First-principles data

We ran RPA@r2SCAN on V2Al (Fmmm) and found that its E_form is -0.16 eV per atom.
When TiVGe4 (F222) is calculated with HSE06, the lowest q = 0 optical phonon frequency ν_opt (minus sign if imaginary) is 94.13 1/cm.
When Hf2TiS6 (R-3) is calculated with vdW-DF2, the calculated E_g is 0.70 eV.
We ran r2SCAN on Mo3Sn (P4/mmm) (at the lattice parameters of Ta3Sn) and found that its ρ_0λ within the basal plane is 8.152 10⁻¹⁶ Ω m² and its c-axis resistivity–mean free path product is 9.616 10⁻¹⁶ Ω m².
We ran r2SCAN on Mn2CoGe (F-43m) (+0.75% uniaxial strain along [001]) and found that its atomic volume is 13.2 Å³ per atom.
When Ta4Rh3Au (I4/mmm) is calculated with PET-OMat-S (machine-learned potential), the polycrystalline transverse sound velocity is 2.272 km/s and the Debye temperature Θ_D from the average sound velocity is 299.7 K.
We ran r2SCAN on ZrCu6Al (P4/mmm) and found that its E_form is -0.06 eV per atom.
When MgHgSe2 (C2/m) is calculated with evGW@r2SCAN, the calculated E_g is 2.22 eV.